Computed values

| compound | space group | system | method | result |
|---|---|---|---|---|
| ordered Nb0.5Ta0.5TiSi2 | Pmmm | - | r²SCAN | N(E) within ~0.4 eV of E_F 0.454 states/eV per atom |
| ZrTa4C5 | R-3m | Mo substituting for Zr, 1 in 4 | PBEsol | substitution energy E_sub 2.26 eV |
| LiGaS2 | - | (11-20)-oriented slab, approximately 8 Å thick, indexed in the unit cell of the ordered structure | PBEsol | electron affinity χ 3.99 eV |
| TiPtSiGe (100) surface | Pmn2_1 | d_slab = 5.4 Å | PBE | N(E) within ~0.2 eV of E_F 0.671 states/eV per atom |